Simulation summary

CsRb<sub>2</sub>MnO<sub>4</sub> (I-4), at the lattice parameters of CsRb<sub>2</sub>ReO<sub>4</sub> by DFT-PBEsol -> magnetic moment 0.25 Bohr magnetons per atom
NpAsS (P4/nmm) by DFT-HSE06 (remark: doubtful: the k-mesh, or the interpolation on it, may be too coarse) -> magnetic moment 1.25 Bohr magnetons per atom
MgCr5O8 (F-43m) by HSEsol -> magnetic moment 1.14 Bohr magnetons per atom
Ca3NbFe2S9 (P-3m1) by DFT-PBEsol -> magnetic moment 0.43 Bohr magnetons per atom
ZrTa2Fe3 (P4/mmm), spins ferromagnetic by WC -> magnetic moment 0.34 Bohr magnetons per atom
Fe3Pt2PdNi6 (Pmm2), at 2.5 GPa by r²SCAN-L -> magnetic moment 1.18 Bohr magnetons per atom
Cr<sub>5</sub>Al<sub>2</sub>C<sub>3</sub> (R-3m) by DFT-r2SCAN -> magnetic moment 0.91 Bohr magnetons per atom
Ni<sub>3</sub>Rh<sub>3</sub>Al<sub>2</sub> (Pmmm) by DFT-PBEsol -> magnetic moment 0.11 Bohr magnetons per atom
FeCo<sub>2</sub>Pt<sub>4</sub>Ni (P2/m), -1% equibiaxial strain in (100) by DFT-r2SCAN -> magnetic moment 1.20 Bohr magnetons per atom
wurtzite manganese sulfide, at p = 3 GPa by DFT-HSE06 (remark: not the ground state) -> magnetic moment 2.50 Bohr magnetons per atom
CrCo<sub>5</sub> (P4/mmm) by DFT-PBEsol -> magnetic moment 1.08 Bohr magnetons per atom
Ni<sub>6</sub>AgAu (P4/mmm), FM ordering by WC -> magnetic moment 0.41 Bohr magnetons per atom
Heusler MnCo<sub>2</sub>Ge, biaxially strained by +2% in the (111) plane, cell otherwise fixed by DFT (LDA) -> magnetic moment 1.25 Bohr magnetons per atom; vs observed: unstrained MnCo2Ge (L21, Fm-3m): saturation moment per atom = 1.28 μB (spontaneous magnetisation at 4.2 or 5 K)
Na2CaMnP2O8 (P-3m1) by HLE16 -> magnetic moment 0.36 Bohr magnetons per atom
Cd<sub>2</sub>Mn<sub>2</sub>SSe<sub>3</sub> (P1), [001] axis strained uniaxially by +2.4% by DFT-PBEsol -> magnetic moment 0.00 Bohr magnetons per atom
CoPd (Pmma) by DFT-PBEsol -> magnetic moment 1.12 Bohr magnetons per atom; vs observed: CoPd (phase not stated): saturation moment per atom = 1.16 μB
K3CeAs2S8 (P21/c) by PBEsol+SOC -> magnetic moment 0.07 Bohr magnetons per atom
RbCrI3 (C2/m), spins alternating (001) planes by TPSSh -> magnetic moment 0.00 Bohr magnetons per atom
wolframite-type nickel molybdate by M06-SX -> magnetic moment 0.33 Bohr magnetons per atom
Ni<sub>8</sub>Mg (I4/mmm) by DFT-PBEsol -> magnetic moment 0.41 Bohr magnetons per atom
Hf<sub>2</sub>FeIn (P4/mmm) by PBEsol+SOC -> magnetic moment 0.17 Bohr magnetons per atom
VMn<sub>2</sub>Si (P4/mmm) by DFT-PBEsol -> magnetic moment 0.20 Bohr magnetons per atom
Co<sub>2</sub>PtPd (P4/mmm), [001] axis strained uniaxially by -1% by DFT (LDA) -> magnetic moment 1.08 Bohr magnetons per atom
Ba4Hf3RuO12 (P4/mmm) by DFT-HSE06 -> magnetic moment 0.11 Bohr magnetons per atom